{"formula": "pre-reactive complex for gas-phase ligand exchange between MoO2(CH3)Br and Al(CH3)3 to form MoO2(CH3)2 and Al(CH3)2Br", "case": "2S+1 = 1", "xc": "ωB97X-D3(BJ)", "scissile Mo–Br bond distance [Å]": 2.52, "molybdenum-bromine bond order from Mayer analysis for the bond that the reaction breaks": 0.98, "scissile Al–C bond distance [Å]": 2.38, "aluminum-carbon bond order from Mayer analysis for the bond that the reaction breaks": 0.24, "d(Mo–C) for the bond formed by the reaction [Å]": 2.23, "Mayer bond order of the Mo–C bond formed in the reaction": 0.94}